The etch step (*Ge)(*Si)(*SiI)GeI → (*Ge)(*Si)GeI2 + *Si (I moving from its neighbour; once the site has reacted with 1 I2) on Si0.5Ge0.5(100) p(2×2), clean, with buckled (asymmetric) dimers (1.22 nm² cell) was studied in RPBE//r2SCAN+rVV10 (remark: r2SCAN+rVV10 missed its lab check on barriers; a higher saddle may lie on the way; one random arrangement of the alloy; other bonds change too; the saddle covers only a later part of the step), where its reaction barrier height equals 0.43 eV.
Within HSE06-D3(BJ)//r2SCAN+rVV10, the reaction O-Zr(NEtMe)3* → O-ZrH(NEtMe)2* + MeN=CHMe (β-hydride elimination; following O-H* + Zr(NEtMe)4 → O-Zr(NEtMe)3* + HNEtMe; the grafted Zr is bonded to one O and one OH of the surface) on low-cristobalite SiO2(101) carrying 4.9 single (Q³) SiOH groups per 100 Å² (1.63 nm² cell) (remark: not checked against measurements) is found to have an activation energy E_a of 1.67 eV, an E(TS) − E(adsorbed products) of 0.33 eV and an effective activation barrier E_eff (maximum height of any state above any preceding state, desorption included) of 2.35 eV.
The ligand transfer F* + AlCl3 → Cl* + AlFCl2, which hands Cl to a top Hf atom (originally bonded to 6 F) on HfF4(100) surface (1.52 nm² cell) was studied in RPBE//r2SCAN+rVV10 (remark: r2SCAN+rVV10 missed its lab check on barriers), where its activation barrier relative to the adsorbed state equals 0.34 eV, its transition-state energy vs. reactants at infinite separation equals -0.05 eV and its reverse reaction barrier with the products still adsorbed equals 0.20 eV.
Within RPBE//r2SCAN+rVV10, the reaction Si-H* + Ge(NMe2)4 → Si-Ge(NMe2)3* + HNMe2 (ligand exchange on a hydrogen-ended surface) on H/Si(100)-(2×1) with one H at each end of every dimer (1.18 nm² cell) (remark: not checked against measurements) is found to have an energy barrier relative to the adsorbed reactants of 1.41 eV, a relative energy of the TS (separated reactants = 0) of 1.96 eV, an E(TS) − E(adsorbed products) of 1.66 eV and an effective activation barrier E_eff (maximum height of any state above any preceding state, desorption included) of 1.96 eV.
The etch step (*Ge)2(*GeF)GeF + H2O(g) → (*Ge)2(*GeF)Ge(OH) + HF(g) (H2O replacing F) on (2×1)-reconstructed Ge(100) surface with each dimer atom capped by a single F (1.28 nm² cell) was studied in HSE06-D3(BJ)//r2SCAN+rVV10 with a CCSD(T) cluster correction (remark: r2SCAN+rVV10 missed its lab check on barriers), where its activation barrier relative to the adsorbed reactants equals 0.88 eV, its relative TS energy (separated reactants = 0) equals 0.25 eV, its E(TS) − E(adsorbed products) equals 0.64 eV and its ΔE_overall (maximum of later-state minus earlier-state energy, incl. desorption) equals 0.88 eV.
The etch step *In + *OH + HF(g) + H2O(g) → *In-F + H2O(g) + H2O(g) (HF turning OH into H2O, with H2O as the proton's relay) on hydroxylated C-type (bixbyite) In2O3(111) with 3.4 bridging OH per square nanometre (1.78 nm² cell) was studied in r2SCAN+rVV10 (remark: not checked against measurements; no saddle was found; the barrier from the intact adsorbed state is unknown), where its E_act (measured from the beginning of the reaction pathway) equals 0.00 eV.
Within HSE06-D3(BJ)//r2SCAN+rVV10, the etch step (*N)SiF3 + HF(g) → *NH + SiF4(g) (HF breaking the last Si-N back bond, with a neighbouring group of the surface as the proton's relay; once the site has reacted with 2 HF) on non-crystalline Si3N4 with surface concentrations [NH2] = 4.3 nm⁻² and [NH] = 4.3 nm⁻² (at the Si that starts bonded to F at 1.58, F at 1.58, F at 1.58 and N at 1.67 Å, whose 1.67 Å bond breaks, 1.16 nm² cell) (remark: r2SCAN+rVV10 missed its lab check on barriers; a higher saddle may lie on the way; its edge-sharing tetrahedra may be unusually reactive; one patch of a glass that a learned potential made; one site of one small amorphous model; the surface is metastable, as it has a lower form) is found to have an activation barrier from an intermediate of 2.63 eV and a relative TS energy (separated reactants = 0) of 1.74 eV.
The etch step *OH + *OH → *O + H2O(g) (H2O forming from OH and a neighbouring OH; once the site has reacted with 2 HCl) on pristine (010) facet of β-phase Ga2O3 (1.37 nm² cell) was studied in rev-vdW-DF2//r2SCAN+rVV10 (remark: not checked against measurements; a higher saddle may lie on the way; the initial surface may have a lower form; the saddle covers only a later part of the step; the surface is metastable, as it has a lower form), where its reaction barrier height equals 1.37 eV.
Within rev-vdW-DF2 on r2SCAN+rVV10 geometries, the reaction Si-O + HCl → Si-Cl + H-O of one molecule with one Si-O bond in a-SiOₓ (x = 1.75, Si40O70 model) (at the bond with the lowest transition state found) (remark: barely checked against measurements; the glass is a bond-switching model; probably about 0.2 eV too low, to judge by coupled cluster on molecules) is found to have an activation barrier ΔE‡ referenced to the molecule's most stable precursor state at the bond of 0.50 eV.
Within r2SCAN+rVV10, the reaction O-H* + O-AlEt2* → (O)2AlEt* + C2H6 (later ligand exchange; following O-H* + AlEt3 → O-AlEt2* + C2H6; the grafted Al is bonded to one O and one OH of the surface) on amorphous Ta2O5 with 4.7 OH groups per square nanometer (1.27 nm² cell) (remark: this method missed its lab check on barriers; one patch of a glass that a learned potential made) is found to have a forward activation energy of 0.99 eV and a reverse activation barrier measured from the adsorbed final state of 1.65 eV.
The reaction H* + H* → H2(g) (recombinative desorption) at the two atoms of one dimer (Si-H and Si-H) on H-covered 3C-SiC(001) 2×1 surface (1.52 nm² cell) was studied in HSE06-D3(BJ)//r2SCAN+rVV10 (remark: r2SCAN+rVV10 missed its lab check on barriers; a higher saddle may lie on the way; other bonds change too), where its forward activation energy equals 3.58 eV and its reverse activation barrier measured from the adsorbed final state equals 0.45 eV.
The reaction O-Hf(C5H5)(NMe2)2* + H2O → O-Hf(C5H5)(NMe2)(OH)* + HNMe2 (co-reactant's ligand exchange; following O-H* + HfCp(NMe2)3 → O-Hf(C5H5)(NMe2)2* + HNMe2; the grafted Hf is bonded to two O of the surface) on amorphous InGaZnO4 with 6.9 OH per nm² (1.16 nm² cell) was studied in rev-vdW-DF2//r2SCAN+rVV10 (remark: r2SCAN+rVV10 missed its lab check on barriers; a higher saddle may lie on the way; a lower path may exist; one patch of a glass that a learned potential made; the saddle may be that of another motion), where its activation barrier relative to the adsorbed state equals 0.72 eV, its saddle-point energy relative to the separated reactants equals -0.16 eV and its reverse activation barrier measured from the adsorbed final state equals 1.02 eV.
The reaction NH3(g) + CH3* → NH2* + CH4(g) (exchange with a surface group; the molecule's H atom bonds to the surface group's C atom, and the rest of the molecule stays on the surface) at a surface In atom on otherwise uncovered (11-20) surface of InN (a neighbouring N bears H, 1.40 nm² cell) was studied in rev-vdW-DF2//r2SCAN+rVV10 (remark: not checked against measurements), where its activation barrier relative to the adsorbed state equals 1.65 eV, its saddle-point energy relative to the separated reactants equals 0.25 eV and its reverse activation barrier measured from the adsorbed final state equals 0.55 eV.
Within r2SCAN+rVV10, the reaction H* + H* → H2(g) (recombinative desorption) at two bonded surface atoms (Ga-H and N-H) on otherwise clean GaN(10-10) under −1.5% in-plane strain (1.28 nm² cell) (remark: this method missed its lab check on barriers) is found to have a forward activation energy of 2.53 eV and a reverse activation barrier measured from the adsorbed final state of 0.73 eV.
The etch step *AlF + HCl(g) → *AlF-Cl + H (on 1 N), where Cl is shared with Al (HCl splitting its H-Cl bond) on AlN(0001) with ¾ ML of F (1 ML = one per top Al) (at a site with one Al that starts bonded to F at 1.67, N at 1.91, N at 1.93 and N at 1.93 Å, 1.00 nm² cell) was studied in HSE06-D3(BJ)//r2SCAN+rVV10 (remark: not checked against measurements; a higher saddle may lie on the way; a lower path may exist; the molecule first splits at other atoms; the polar slab has an unscreened field; the saddle covers only a later part of the step), where its activation barrier relative to the adsorbed reactants equals 1.52 eV and its relative TS energy (separated reactants = 0) equals 0.32 eV.
Within rev-vdW-DF2 on r2SCAN+rVV10 geometries, the reaction Ti-O + NH3 → Ti-NH2 + H-O of one molecule with one Ti-O bond in TiSi2O6 (amorphous) (at the bond with the lowest transition state found) (remark: barely checked against measurements; a learned potential made the glass; probably about 0.2 eV too low, to judge by coupled cluster on molecules; the search is unsure in glasses with a metal; a higher saddle may lie on the way) is found to have an activation barrier ΔE‡ referenced to the molecule's most stable precursor state at the bond of 0.96 eV.
Within r2SCAN+rVV10, the reaction Si-Si + CH3OH → Si-OCH3 + H-Si of one molecule with one Si-Si bond in hydrogenated amorphous Si network (H12Si108) in which 10% of the atoms are H (mean over 3 typical bonds) (remark: barely checked against measurements; a learned potential made the glass; probably about 0.2 eV too low, to judge by coupled cluster on molecules; many such bonds gave no path; at some sites the attacked bond doesn't fully break; at some sites a higher saddle may lie on the way) is found to have an activation barrier ΔE‡ referenced to the molecule's most stable precursor state at the bond of 2.57 eV.
Within ωB97M-V//r2SCAN+rVV10, the ligand transfer Cl* + Zn(C2H5)2 → C2H5* + ZnCl(C2H5), which hands C2H5 to a top Zn atom (originally bonded to 4 Cl) on (100) surface of δ-ZnCl2 (1.82 nm² cell) (remark: r2SCAN+rVV10 missed its lab check on barriers; a lower path may exist; the saddle may be that of another motion) is found to have an activation barrier relative to the adsorbed state of 0.81 eV, a transition-state energy vs. reactants at infinite separation of 0.22 eV, an energy barrier of the back reaction from an intermediate of 0.15 eV and a max_(i<j) (E_j − E_i) along the reaction path, including desorption of 1.13 eV.
The reaction Ge-Se + H2S → Ge-SH + H-Se of one molecule with one Ge-Se bond in GeSe2 (amorphous) (mean over 3 typical bonds) was studied in PBE0-D3(BJ) on r2SCAN+rVV10 geometries (remark: barely checked against measurements; a learned potential made the glass; probably about 0.2 eV too low, to judge by coupled cluster on molecules), where its activation barrier ΔE‡ referenced to the molecule's most stable precursor state at the bond equals 0.79 eV.
Within HSE06-D3(BJ)//r2SCAN+rVV10, the ligand transfer F* + TiCl4 → Cl* + TiFCl3, which hands Cl to a top Al atom (originally bonded to 3 O and 3 F; already with 1 Cl in place of as many F) on fluorinated α-Al2O3(0001), with 15.3 F per nm² (1.37 nm² cell) (remark: r2SCAN+rVV10 missed its lab check on barriers; a higher saddle may lie on the way; a surface atom is also pulled from its site) is found to have an activation barrier relative to the adsorbed state of 2.25 eV, a transition-state energy vs. reactants at infinite separation of 1.71 eV and a reverse reaction barrier with the products still adsorbed of 0.21 eV.
Within ωB97M-V//r2SCAN+rVV10, the etch step CH3Cl(g) → CH3 (on 1 O) + Cl (on 1 Ti), with the surface's Ti-O parted (CH3Cl breaking its C-Cl bond) on clean anatase TiO2 (001) slab (1.28 nm² cell) (remark: not checked against measurements; the surface is metastable, as it has a lower form) is found to have an activation barrier relative to the adsorbed state of 0.99 eV, a transition-state energy vs. reactants at infinite separation of 0.40 eV and a reverse activation barrier, E_a,rev of 1.85 eV.
Within r2SCAN+rVV10, the reaction In(CH3)2* → InCH3* + CH3* (decomposition of an adsorbed fragment; the group's CH3 moves to a surface Ga atom that is three or more bonds from its site, and its In atom bonds to a surface As atom that is two bonds from its site) at two bonded surface atoms (Ga-CH3 and As-In(CH3)2) on otherwise clean GaAs(110) (1.35 nm² cell) (remark: this method missed its lab check on barriers; the saddle covers only part of the step; the surface rearranged as it relaxed) is found to have a ΔE‡ (from the start of the path) of 0.21 eV.
Within RPBE//r2SCAN+rVV10, the reaction NH3(g) + CH3* → NH2* + CH4(g) (exchange with a surface group; the molecule's H atom bonds to the surface group's C atom, and the rest of the molecule stays on the surface) at a surface In atom next to N on otherwise uncovered (10-10) surface of GaN (a neighbouring N bears H, 1.32 nm² cell) (remark: not checked against measurements) is found to have an activation barrier relative to the adsorbed state of 1.57 eV, a saddle-point energy relative to the separated reactants of 0.64 eV and a reverse activation barrier measured from the adsorbed final state of 1.06 eV.
Within r2SCAN on r2SCAN+rVV10 geometries, the reaction Ge-S + HBr → Ge-Br + H-S of one molecule with one Ge-S bond in GeS2 (amorphous) (at the bond with the lowest transition state found) (remark: barely checked against measurements; a learned potential made the glass; probably about 0.2 eV too low, to judge by coupled cluster on molecules; the molecule may have easier ways to react) is found to have an activation barrier ΔE‡ referenced to the molecule's most stable precursor state at the bond of 0.03 eV.
The ligand transfer F* + TiCl4 → Cl* + TiFCl3, which hands Cl to the added Zr atom (originally bonded to 6 F; already with 2 Cl in place of as many F) on β-ZrF4(100) with one added ZrF4 unit (1.54 nm² cell) was studied in rev-vdW-DF2//r2SCAN+rVV10 (remark: r2SCAN+rVV10 missed its lab check on barriers; no saddle was found; other bonds change too), where its activation barrier relative to the adsorbed state equals 0.68 eV and its max_(i<j) (E_j − E_i) along the reaction path, including desorption equals 0.68 eV.
The ligand transfer F* + SnCl4 → Cl* + SnFCl3, which hands Cl to the added Al atom (originally bonded to 5 F) on α-AlF3 (01-12) surface with one additional AlF3 unit on it (1.92 nm² cell) was studied in HSE06-D3(BJ)//r2SCAN+rVV10 (remark: r2SCAN+rVV10 missed its lab check on barriers; a lower path may exist), where its activation barrier relative to the adsorbed state equals 1.85 eV, its transition-state energy vs. reactants at infinite separation equals 0.50 eV, its reverse reaction barrier with the products still adsorbed equals 1.74 eV and its max_(i<j) (E_j − E_i) along the reaction path, including desorption equals 2.01 eV.
The reaction O-Y(MeCp)2* + H2O → O-Y(MeCp)(OH)* + MeCpH (co-reactant's ligand exchange; following O-H* + Y(MeCp)3 → O-Y(MeCp)2* + MeCpH; the grafted Y is bonded to one O and one OH of the surface) on hydroxylated Y2O3 (bixbyite) (111), 3.1 bridging OH/nm^2 (1.94 nm² cell) was studied in r2SCAN+rVV10 (remark: this method missed its lab check on barriers; the barrier may be largely the molecule's release from another site), where its activation barrier relative to the adsorbed state equals 1.06 eV, its saddle-point energy relative to the separated reactants equals -0.02 eV and its reverse activation barrier measured from the adsorbed final state equals 0.24 eV.